[r2SCAN meta-GGA] CoNiO₆Se₂ (P2₁/c): mass density = 5.57 g/cm³, energy relative to competing phases = 28 meV atom⁻¹, cohesive energy = 4.12 eV per atom
[r²SCAN+rVV10 with independent particles and HSE06's gap, at 589 nm] CsRbH2 (R-3m), gap: HSE06, wavelength: 589, thickness: 500: sub-direct-gap refractive index n(589 nm) = 1.72, birefringence at 589 nm (if below the direct band gap) = 0.002
[PBEsol+U+V (U and V by linear response)] CaCuO₂ (P4/mmm), element: Cu: largest magnetic moment on any atom calculated with PBEsol+U+V = 0.61 Bohr magnetons
[r²SCAN+rVV10] RbTlS2 (I-4m2): mass density = 5.24 g/cm³, energy relative to competing phases = 21 meV atom⁻¹, cohesive energy = 3.11 eV per atom
[r2SCAN meta-GGA] lithium selenide (P6₃mc): heat of formation = -1.39 eV per atom [experiment: Li2Se (Fm-3m): formation enthalpy = -1.39 eV/atom (298 K)]
[r2SCAN meta-GGA] CrCsH₈N₂O₈ (I4̄2m) (remark: the magnetic order is undecided): net magnetic moment μ = 0.05 μ_B/atom
[vdW-DF3-opt2] GeAs2Te4 (R3m): average volume per atom = 27.1 A^3/atom
[r2SCAN meta-GGA] Pd2AsSe3 (P21): shear modulus μ = 27 GPa, elastic modulus (E) = 73 GPa